r²SCAN+SOC gives a neutral Ga-on-Ir antisite defect (10-fold site) in Y₄Ir₄Ga (space group C2/m) (27-atom host supercell, chemical potentials taken from the elemental phases) (remark: doubtful: it includes the strain energy of another functional's geometry) an E_form of 0.76 eV.
PBEsol gives a neutral O monovacancy in rhombohedral KNbO₃ (35-atom host supercell, chemical potentials taken from the elemental phases) an E_form of 4.66 eV.